First-principles data

crystal  space group  system  method  E_vac − EF [eV]
TaCuGe  Pnma  (001) surface, 14.7 Å film  hybrid DFT (HSE06)  4.23